First-principles data

polar o-phase (Pca21) Hf0.5Zr0.5O2 (100) film with 6 layers of metal ions and vacuum on both sides, polar axis c, Hf and Zr in alternate planes, 1×2 cell, bare, doped with 1 Ta for Hf and 1 N for O per 51 Å² cell, dopants in the middle layers
functional: PBEsol on r2SCAN+rVV10 geometries
remark: not checked against measurements; the doped film is only metastable
incorporation energy of Ta from monoclinic TaON, with monoclinic HfO2 as by-product: 0.542 eV per Ta